DFT-r2SCAN run on Ca3Cu4Sn4 (C2/m, no. 12) finished: states at Fermi level with spin-orbit coupling = 0.45 per eV per atom
DFT-r2SCAN run on PdSnSe2 (Pmn2_1, no. 31) finished: field gradient Vzz (Sn) = 7.44 ×10²¹ V/m², field gradient's asymmetry (Sn) = 0.18
DFT-r2SCAN run on Sr2YCo2GaO7 (Ima2, no. 46) finished: Neel temperature = 124 K, mean field temperature = 240 K, Curie Weiss temperature = -243 K, magnon bandwidth = 47 meV, fastest magnon speed = 18 km/s
DFT-r2SCAN run on In8Ga2Sn (C2/m, no. 12) finished: permittivity at 633 nm (ε1) = -41, permittivity at 633 nm (ε2) = 19
DFT-r2SCAN run on Sc2Ag4In (R-3m) finished: reflectance (450 nm) = 47 %, reflectance (550 nm) = 50 %, reflectance (633 nm) = 50 %, reflectance (650 nm) = 50 %
r2SCAN+rVV10 run on NaPuCl6 (P-31m, no. 162) finished: volume = 30 Å³/atom
r2SCAN+rVV10 run on CaYNi2 (R3m) finished: permittivity at 633 nm (ε1) = -3.8, permittivity at 633 nm (ε2) = 12
r2SCAN+U run on Sr2UZrO6 (P2_1/c, no. 14) finished: electrons per atom (filled shells, U 6d) = 1.5, band centre from the valence band top (filled shells, U 6d) = -5.20 eV, electrons per atom (filled shells, U 5f) = 2.8, band centre from the valence band top (filled shells, U 5f) = -1.36 eV, electrons per atom (filled shells, Zr 4d) = 1.8, band centre from the valence band top (filled shells, Zr 4d) = -5.34 eV
DFT-HSE06 run on Hf2TiPd4As4 (Pm, no. 6) finished: calculated band gap with spin-orbit coupling = 0.00 eV
r2SCAN+rVV10 run on Ti2Se3S (Pm, no. 6) finished: volume = 21 Å³/atom
DFT-r2SCAN run on Sr3Ag3Zn8 (Immm, no. 71) finished: plasma frequency = 4.39 eV, rms Fermi velocity = 5.67 ×10⁵ m/s, resistivity times mean free path = 16.2 ×10⁻¹⁶ Ω m², lowest plasma frequency = 3.85 eV, highest plasma frequency = 4.95 eV, resistivity times mean free path along best axis = 13.1 ×10⁻¹⁶ Ω m²
r2SCAN+U run on NH4FeMo2O8 (Pnma) finished: calculated band gap = 2.9 eV
DFT-r2SCAN run on Sc8Ga2Si (C2/m, no. 12) finished: nearest neighbours (Sc–Si) = 2.76 Å, nearest neighbours (Sc–Ga) = 2.77 Å
DFT-r2SCAN run on Zr4Al (I4/m, no. 87) finished: electrons per atom (filled shells, Zr 4d) = 3.1, band centre from the Fermi level (filled shells, Zr 4d) = -1.47 eV, electrons per atom (filled shells, Al 3p) = 2.4, band centre from the Fermi level (filled shells, Al 3p) = -2.26 eV
r2SCAN+rVV10 run on Bi3Sb (Pmm2, no. 25) finished: electrons per atom (filled shells, Bi 6s) = 1.9, band centre from the Fermi level (filled shells, Bi 6s) = -10.94 eV, electrons per atom (filled shells, Bi 6p) = 3.1, band centre from the Fermi level (filled shells, Bi 6p) = -2.78 eV, electrons per atom (filled shells, Sb 5s) = 1.8, band centre from the Fermi level (filled shells, Sb 5s) = -9.04 eV
DFT-r2SCAN run on Mg4Rh3Cu (I4/mmm, no. 139) finished: elastic constant (C11) = 204 GPa, elastic constant (C12) = 51.8 GPa, elastic constant (C13) = 88.0 GPa, elastic constant (C33) = 165 GPa, elastic constant (C44) = 77.1 GPa, elastic constant (C66) = 40.0 GPa